Calculated properties

According to PBEsol + Landauer transport, Sn occupying Ru sites at a symmetric tilt boundary in CsCl-type RuAl (Σ = 5, boundary plane (310), tilt axis [001]) (with 1.18 solute atoms per square nanometre) (remark: the same calculation in r2SCAN missed its lab check on pure metals' clean boundaries; may not be converged) has a specific resistance added to the clean boundary's of -0.020 fΩ m², a specific resistance of 2.23 fΩ m², a mean electron reflection probability of 74.5 % and a Landauer conductance per area of 0.3345 ×10¹⁵ S/m². At the r2SCAN + Landauer transport level, Si substituting for Al at the Σ9 (221)[1-10] symmetric tilt grain boundary in CsCl-type NiAl (4.06 solute atoms per nm²) (remark: this method missed its lab check on pure metals' clean boundaries; a lower structure may exist; may not be converged) shows a specific resistance added to the clean boundary's of -0.090 fΩ m², a specific resistance of 1.02 fΩ m², a mean electron reflection probability of 52.1 % and a Landauer conductance per area of 0.5083 ×10¹⁵ S/m². According to PBEsol + Landauer transport, interstitial carbon at an asymmetric 64° grain boundary in hexagonal close-packed ruthenium, boundary planes (8 -9 1 12)/(3 2 -5 -18) (site 44 of 106, sorted from most to least stable with an ML potential, 0.8 solute atoms nm⁻²) (remark: the same calculation in r2SCAN missed its lab check on pure metals' clean boundaries) has a specific resistance added to the clean boundary's of 0.035 fΩ m², a specific resistance of 0.726 fΩ m², a mean electron reflection probability (incident from the (8 -9 1 12) grain) of 54.6 %, a mean electron reflection probability (incident from the (3 2 -5 -18) grain) of 56.4 % and a Landauer conductance per area of 0.7641 ×10¹⁵ S/m². According to LAK + Landauer transport, O at the Σ9 (114)[1-10] symmetric tilt grain boundary in bcc Mo (interstitial, 1.19 solute atoms per nm²) (remark: the same calculation in r2SCAN missed its lab check on pure metals' clean boundaries) has a specific resistance added to the clean boundary's of 0.093 fΩ m², a specific resistance of 1.05 fΩ m², a mean electron reflection probability of 55.4 % and a Landauer conductance per area of 0.5283 ×10¹⁵ S/m². According to r2SCAN + Landauer transport, substitutional C (on Si) at the (131) twin interface in Strukturbericht C54 TiSi₂ (1.37 solute atoms per square nanometre, a-axis shortest, c-axis longest) (remark: this method missed its lab check on pure metals' clean boundaries; may not be converged) has a specific resistance added to the clean boundary's of -0.21 fΩ m², a specific resistance of 1.73 fΩ m², a mean electron reflection probability of 51.9 % and a Landauer conductance per area of 0.3003 ×10¹⁵ S/m². At the PBEsol + Landauer transport level, fluorine at the Σ3 (111) coherent twin boundary with a [1-10] tilt axis in fcc copper (substitutional solute on the Cu site, 3.01 atoms nm⁻²) (remark: the same calculation in r2SCAN missed its lab check on pure metals' clean boundaries; the solute hardly binds there; the solute's site lies off the boundary plane; may not be converged) shows a specific resistance added to the clean boundary's of 0.315 fΩ m², a specific resistance of 0.342 fΩ m², a mean electron reflection probability of 27.6 % and a Landauer conductance per area of 0.8071 ×10¹⁵ S/m². At the r2SCAN + Landauer transport level, S at the asymmetric 31° grain boundary (-5 -3 4)/(-3 2 1) in θ-CuAl2 (lowest-energy solute arrangement identified, 3.63 per nm²) (remark: this method missed its lab check on pure metals' clean boundaries; the solute changed the boundary's structure; a lower structure may exist) shows a specific resistance added to the clean boundary's of 0.522 fΩ m², a specific resistance of 1.52 fΩ m², a mean electron reflection probability (incident from the (-5 -3 4) grain) of 59.6 %, a mean electron reflection probability (incident from the (-3 2 1) grain) of 58.4 % and a Landauer conductance per area of 0.3881 ×10¹⁵ S/m². According to PBEsol + Landauer transport, chlorine at the Σ3 (111) coherent twin boundary with a [1-10] tilt axis in fcc iridium (substitutional solute on the Ir site, 3.12 atoms nm⁻²) (remark: the same calculation in r2SCAN missed its lab check on pure metals' clean boundaries; may not be converged) has a specific resistance added to the clean boundary's of 0.251 fΩ m², a specific resistance of 0.348 fΩ m², a mean electron reflection probability of 39.9 % and a Landauer conductance per area of 1.148 ×10¹⁵ S/m². At the PBEsol + Landauer transport level, Si substituting for Sc at the Σ5 (210)[001] symmetric tilt grain boundary in L12 Al3Sc (0.89 solute atoms per nm²) (remark: the same calculation in r2SCAN missed its lab check on pure metals' clean boundaries; may not be converged) shows a specific resistance added to the clean boundary's of 0.31 fΩ m², a specific resistance of 1.78 fΩ m², a mean electron reflection probability of 50.8 % and a Landauer conductance per area of 0.2847 ×10¹⁵ S/m². At the r2SCAN + Landauer transport level, C replacing Si at a (101) twin boundary in NiSi (MnP-type) (with 1.98 solute atoms per square nanometre) (remark: this method missed its lab check on pure metals' clean boundaries; a lower structure may exist; may not be converged) shows a specific resistance added to the clean boundary's of 0.72 fΩ m², a specific resistance of 2.40 fΩ m², a mean electron reflection probability of 60.0 % and a Landauer conductance per area of 0.2500 ×10¹⁵ S/m².